When the (101) face of PdPb2 [I4/mcm, No. 140] (film thickness 11.1 Å) is calculated with PBE (remark: doubtful: it includes the strain energy of another functional's geometry), the surface energy per unit area is 0.42 J m⁻².